Computed values

RbKNaTaSe₄ [I4̄, #82] by PBEsol (remark: doubtful: the cell and its end members may not have kept one structure) → mixing energy relative to RbNa₂TaSe₄ and RbK₂TaSe₄ in the I4̄2m structure -2.916 meV atom⁻¹